Calculated properties

[PBEsol] monoclinic Co₃FeSi₂ in C2/m, ordered, space group C2/m, 47% unlike pairs: density of states within about 0.4 eV of the Fermi energy = 0.901 states/eV per atom, spin polarisation near the Fermi level = -38.14 %, highest spin moment of any atom = 2.450 μB
[HSE06] ZrNbFe2P2 in Pmn21, +3% shear strain between [001] and [010] (remark: doubtful: the average over energy may be far from the value at the Fermi level itself, and can even change the other way): density of states within about 0.4 eV of the Fermi energy = 0.382 states/eV per atom
[r2SCAN] trigonal Pt₂VS₂Se₄ in P3̄m1, FM ordering: density of states within about 0.4 eV of the Fermi energy = 0.427 states/eV per atom, spin polarisation near the Fermi level = 63.12 %, highest spin moment of any atom = 1.619 μB
[OFR2] monoclinic WRh₂MnO₈ in P2/m: density of states within about 0.4 eV of the Fermi energy = 0.408 states/eV per atom, spin polarisation near the Fermi level = 20.94 %, highest spin moment of any atom = 2.802 μB
[SCAN] HfPd in Pmma: density of states within about 0.4 eV of the Fermi energy = 0.691 states/eV per atom
[HSE06] SrLi6Zn4 in P-6m2, on the lattice of SrMg6Zn4: density of states within about 0.4 eV of the Fermi energy = 0.421 states/eV per atom
[TPSS] Heusler BiPd₂Y: density of states within about 0.4 eV of the Fermi energy = 0.332 states/eV per atom
[r2SCAN] Li4Co3IrTe8 in R-3m: density of states within about 0.4 eV of the Fermi energy = 0.270 states/eV per atom
[PBEsol] Co2Cu2Ni in P1: density of states within about 0.4 eV of the Fermi energy = 1.037 states/eV per atom, spin polarisation near the Fermi level = -62.75 %, highest spin moment of any atom = 1.641 μB, ΔE relative to the C2/m configuration = 2.402 meV atom⁻¹
[PBEsol] orthorhombic Sc₇Ge₂Te₂ in Imm2, [001] axis strained uniaxially by -0.75%: density of states within about 0.4 eV of the Fermi energy = 1.031 states/eV per atom, strain energy = 0.478 meV atom⁻¹, uniaxial stress (+ tensile, − compressive) = -0.699 GPa
[LDA] cubic Pt₇Zr₄Ge₆ in Im3̄m: density of states within about 0.4 eV of the Fermi energy = 0.736 states/eV per atom
[WC] cubic ScZr₃S₄ in Pm3̄m: density of states within about 0.4 eV of the Fermi energy = 0.644 states/eV per atom